m-ZrO2 (space group P21/c) with substitutional Al at 3.12% and Sc at 3.12% of cation sites plus charge-compensating vacancies at 1.56% of O sites, unstressed, disorder represented by a single Zr30AlScO63 quasirandom cell by LDA (remark: not checked against measurements) -> shortest lattice parameter of the pseudocubic cell 5.087 Å, intermediate pseudocubic lattice parameter 5.162 Å, max(apc, bpc, cpc) 5.227 Å
surface reaction SiH2* → SiH* + H* on the Ni-terminated δ-Ni2Si(100) surface (axes b < a < c) by rev-vdW-DF2 (remark: the surface itself rearranges) -> transition-state Si–H bond length for the bond being broken 2.30 Å, magnitude of the imaginary frequency at the transition state in the rigid-slab approximation 375 cm^-1, Q_ads^TS (Bader, net) 0.05 e, zero-point vibrational energy correction to the forward reaction barrier -0.08 eV